Calculated properties

MACE-MPA-0 (machine-learned potential) run on orthorhombic tridymite (SiO2) (space group C2221) finished: formation energy = -2.98 eV per atom; vs experiment: SiO2 (c II, P3121): formation enthalpy -910.7 kJ/mol, or -3.1463 eV/atom (298.15 K, crystalline form stable below 848 K)
DFT (PBE) run on SnCs2Cl3I3 (space group Fmm2) finished: conduction-band effective mass = 0.43 m_e